DFT results

When MgCdHgZnS₄ in P3 is calculated with PET-MAD-S 1.6 (machine-learned potential), the volume is 23 Å³ per atom.